amorphous indium zinc oxide with an atomic In:Zn ratio of 1:2, In atom (bonded to 5 O; 3.28 Å from the defect) at an O vacancy (charge +2; the missing O was bonded to 5 Zn; nearest metals Zn at 2.0 Å, Zn at 2.1 Å, Zn at 2.1 Å, Zn at 2.5 Å and Zn at 2.5 Å)
functional: DFT (r2SCAN)
remark: such values missed their lab check, which had only other elements; a learned potential made the glass; includes a lasting rearrangement of the glass
¹¹⁵In quadrupolar coupling constant C_Q: -175 MHz
EFG asymmetry parameter η: 0.28

a-In–Ga–Zn–O with cation ratio In:Ga:Zn = 4:1:1, In atom (bonded to 6 O; 3.27 Å from the defect) at interstitial H (charge -1; as H on metal; nearest metals Ga at 1.6 Å, In at 2.0 Å, In at 3.1 Å, In at 3.3 Å and In at 3.4 Å)
functional: DFT (r2SCAN)
remark: such values missed their lab check, which had only other elements; a learned potential made the glass; usually not the lowest form at this charge; includes a lasting rearrangement of the glass
¹¹⁵In quadrupolar coupling constant C_Q: -140 MHz
EFG asymmetry parameter η: 0.39

amorphous indium gallium oxide with an atomic In:Ga ratio of 3:1, In atom (with a share of the trapped electrons; neighbours O at 2.03, 2.17 and 2.18 Å; nearest metal In at 3.10 Å; 1.5 Å from the defect) at an O vacancy (charge 0; the missing O was bonded to 4 In; nearest metals In at 1.5 Å, In at 2.2 Å, In at 2.2 Å, In at 2.5 Å and In at 3.7 Å)
functional: HSE06 on r²SCAN geometries
remark: such values missed their lab check, which had only other elements; a learned potential made the glass
¹¹⁵In quadrupolar coupling constant C_Q: -234 MHz
EFG asymmetry parameter η: 0.39

amorphous indium zinc oxide with an atomic In:Zn ratio of 2:1, In atom (bonded to 6 O; to 5 O without the defect; 2.77 Å from the defect) at interstitial H (charge -1; as a hydroxyl; nearest metals Zn at 2.5 Å, Zn at 2.6 Å, In at 2.7 Å, In at 2.8 Å and In at 2.9 Å)
functional: LAK on r²SCAN geometries
remark: such values missed their lab check, which had only other elements; a learned potential made the glass; metals trap two of the electrons, and in HSE06 such forms are almost never as stable as charge +1; includes a lasting rearrangement of the glass; the sign means little, as η is near 1
¹¹⁵In quadrupolar coupling constant C_Q: -187 MHz